Simulation summary

scalar-relativistic CCSD(T) gives an isolated pair of neutral C and Ir atoms (lowest electronic state found, relative to the separate atoms) (remark: not checked against measurements; lacks spin-orbit coupling, which matters here) an energy relative to the separated atoms at R = 0.8 Å of 123.0 eV, an energy relative to the separated atoms at R = 0.9 Å of 67.37 eV, an energy relative to the separated atoms at R = 1 Å of 35.45 eV, an energy relative to the separated atoms at R = 1.1 Å of 16.79 eV, an energy relative to the separated atoms at R = 1.2 Å of 5.768 eV and an energy relative to the separated atoms at R = 1.3 Å of -0.676 eV.